Formula, Case, Method, Remark, Result
reaction Ta(N(CH3)2)2* → Ta(N(CH3)2)* + N(CH3)2* on Al-terminated Al3Ta(110) precovered with 17.2 Al per nm², 1.4 nm² cell, harmonic transition-state theory on RPBE//rev-vdW-DF2, "a lower path, on which other bonds change too, may exist", log10 of the forward rate constant in s⁻¹ at 200 °C 5.6; log10 of the forward rate constant in s⁻¹ at 300 °C 6.9; log10 of the forward rate constant in s⁻¹ at 400 °C 7.9
reaction MoH2Cp2* → MoH2(cyclo[CCHCHCHCH])(Cp)* + H* on Mo(110) precovered with 11.4 O per nm², 1.75 nm² cell, harmonic transition-state theory on rev-vdW-DF2, "this method missed its lab check on clean surfaces' barriers; an adsorbate's ring lies on the surface, and has nearly left its metal; the layer has a lower arrangement that the search missed; the barrier may be far too high, as the path may not begin at the reactant's lowest pose; may be too fast, as any rise to the separated fragments isn't counted", log10 of the forward rate constant in s⁻¹ at 200 °C 3.9; log10 of the forward rate constant in s⁻¹ at 300 °C 5.6; log10 of the forward rate constant in s⁻¹ at 400 °C 6.7
CH2C(CH2)NH(a) → CH2C(CH2)N(a) + H(a) on HfN(100)-Hf/N, -, harmonic transition-state theory on optB88-vdW//rev-vdW-DF2, the same calculation in rev-vdW-DF2 missed its lab check on barriers, "log10 of the forward rate constant in s⁻¹ at 200 °C -0.9; log10 of the forward rate constant in s⁻¹ at 300 °C 1.5; log10 of the forward rate constant in s⁻¹ at 400 °C 3.2; log10 of the reverse rate constant in s⁻¹ at 300 °C, per site at unit coverages 0.7"
the reaction Cu(hfac)(vtms)* → Cu(CF3C(O)CC(CF3)O)(vtms)* + H* on Al/Cu-terminated η2-CuAl(001) (axes b < c < a), "hfac: hexafluoroacetylacetonate, vtms: vinyltrimethylsilane, SiC5H12", harmonic transition-state theory on RPBE//rev-vdW-DF2, "the barrier may be too low, as DFT didn't follow the whole path; a much lower path may exist; it probably has a faster way to split", "log10 of the forward rate constant in s⁻¹ at 200 °C -2.2; log10 of the forward rate constant in s⁻¹ at 300 °C 0.5; log10 of the forward rate constant in s⁻¹ at 400 °C 2.5; log10 of the reverse rate constant in s⁻¹ at 300 °C, per site at unit coverages 5.9; log10 of the reactive sticking coefficient at 300 °C -7.7"